Calculated properties

| compound | space group | case | observed | method | calculated minimum direct band gap [eV] |
|---|---|---|---|---|---|
| Ca4MgTe5 | Immm | biaxially strained by +2% in the (001) plane | - | hybrid DFT (HSE06) | 2.465 |
| 2H-carborundum | P63mc | shear strain of +3% between the [1-100] and [11-20] directions | unstrained SiC (3C, F-43m): smallest direct gap = 5.8 eV (X5v-X1c critical point transition, assigned with band calculation, reflectivity) | DFT-PBEsol | 3.745 |
| ordered BaTi0.5Zr0.5O3 | Amm2 | - | - | DFT (LDA) | 3.108 |
| Bi3O4Br | P4/mmm | - | - | hybrid DFT (HSE06) | 2.633 |